Formula, Case, Method, Remark, Enthalpy change of the reaction at 298 K [eV]
reaction Ir(C2H4)2(acac)(g) → Ir(s) + 2 C2H4(g) + 3/2 C2H2(g) + 2 CO(g) + 2 H2(g), acac: acetylacetonate, CCSD(T) with measured sublimation enthalpies, -, 4.94
reaction 2 RuCp2(g) + 3 SiH2I2(g) → Ru2Si3(s) + 10 C2H2(g) + 3 H2(g) + 3 I2(g), -, ωB97M(2) with measured sublimation enthalpies and rev-vdW-DF2's formation energy of the solid, the same calculation in ωB97M-V missed its lab check, 21.33
the reaction Ru(acac)2(CO)2(g) + 2 SiH4(g) → Ru(s) + 2 SiH3OC(CH3)(CHC(CH3)(O))(g) + 1/2 C2H4(g) + CO2(g), acac: acetylacetonate, CCSD(T) with measured sublimation enthalpies, -, -0.92
the reaction NiCp(NO)(g) + Si2H6(g) → NiSi2(s) + 2 C2H2(g) + CO(g) + 2 H2(g) + NH3(g), -, ωB97M(2) with measured sublimation enthalpies and rev-vdW-DF2's formation energy of the solid, the same calculation in ωB97M-V missed its lab check, 0.53
reaction Mo(CH2CHCHCH2)3(g) + 2 H2(g) → Mo(s) + CH2CHCHCH2(g) + 4 C2H4(g), -, ωB97M(2) with measured sublimation enthalpies, the same calculation in ωB97M-V missed its lab check, 0.01
reaction Rh(acac)3(g) + 3/2 CH3OH(g) → Rh(s) + 3 Hacac(g) + 3/2 HCHO(g), "Hacac: acetylacetone (enol), acac: acetylacetonate", ωB97M(2) with measured sublimation enthalpies, the same calculation in ωB97M-V missed its lab check, 0.83
the reaction MoCl4(g) + 6 SiH2I2(g) → MoSi2(s) + SiCl4(g) + 3 SiI4(g) + 6 H2(g), -, CCSD(T) with measured sublimation enthalpies and rev-vdW-DF2's formation energy of the solid, -, -5.67
reaction Nb(N(CH3)2)5(g) + Si2Cl6(g) + 1/2 H2(g) → NbSi2(s) + 5 HCN(g) + 5 CH4(g) + 6 HCl(g), -, CCSD(T) with measured sublimation enthalpies and rev-vdW-DF2's formation energy of the solid, -, 6.61
reaction 5 Al(C2H5)3(g) + TaI5(g) → Ta(s) + 5 Al(C2H5)2I(g) + 5/2 C2H4(g) + 5/2 C2H6(g), -, ωB97M(2) with measured sublimation enthalpies, the same calculation in ωB97M-V missed its lab check, -2.09
reaction Ru(acac)2(CO)2(g) + SiCl4(g) + 9 H2(g) → RuSi(s) + 5 C2H4(g) + 2 CO(g) + 4 HCl(g) + 4 H2O(g), acac: acetylacetonate, ωB97M-V with measured sublimation enthalpies and rev-vdW-DF2's formation energy of the solid, this method missed its lab check, 3.30
reaction Ru(C6H6)(chd)(g) + 6 Al(C2H5)3(g) → RuAl6(s) + 2 C6H6(g) + 17/2 C2H4(g) + 19/2 C2H6(g) + 1/2 H2(g), "chd: 1,3-cyclohexadiene", ωB97M-V with measured sublimation enthalpies and rev-vdW-DF2's formation energy of the solid, this method missed its lab check, -2.49
the reaction Ti(C6H6)2(g) + 9/2 [AlH(CH3)2]2(g) → Al3Ti(s) + 6 Al(CH3)3(g) + 2 C6H6(g) + 9/2 H2(g), -, CCSD(T) with measured sublimation enthalpies and rev-vdW-DF2's formation energy of the solid, -, 1.43